First-principles data

half-Heusler TiRhSn, (331) facet by r²SCAN => surface energy γ 1.3 J/m^2
LiGdHg16Be2Se20 (P1), (210) facet by r²SCAN+rVV10 => surface energy γ 0.4 J/m^2
Ba2AlNbO6 (R-3m), (11-26) surface by r²SCAN => surface energy γ 1.1 J/m^2
CdBe3Te4 (Pmn21), (100) facet by r²SCAN+rVV10 => surface energy γ 0.4 J/m^2
Zn2SnSiN4 (Pmn21), (010) facet by r²SCAN+rVV10 => surface energy γ 1.4 J/m^2
ZnSnN2 (P-4m2), (112) facet by r²SCAN => surface energy γ 1.7 J/m^2
Y2Co2O7 (Fd-3m), (331) facet by r²SCAN (remark: may be polar) => surface energy γ 1.3 J/m^2
Pd2Cu (Immm), (051) facet by r²SCAN => surface energy γ 1.6 J/m^2
Zr3TiC4 (C2/m), (31-1) surface by r²SCAN => surface energy γ 1.7 J/m^2
La5Al3Ti3O18 (C2/m), (11-1) surface by r²SCAN => surface energy γ 1.3 J/m^2
Ca4EuO(BO3)3 (Cm), (20-1) facet by r²SCAN => surface energy γ 0.8 J/m^2
Li4MoO5 (C2/c), (010) facet by r²SCAN+U => surface energy γ 0.7 J/m^2
Sr2CaF6 (P-3m1), (01-13) facet by r²SCAN+rVV10 => surface energy γ 0.7 J/m^2
MgBeSe2 (I-42d), (110) surface by r²SCAN+rVV10 => surface energy γ 0.6 J/m^2
CdSc4Hf(AsO4)6 (Cm), (010) facet by r²SCAN => surface energy γ 0.7 J/m^2
KSn2I4Br (I4/mcm), (103) facet by r²SCAN => surface energy γ 0.1 J/m^2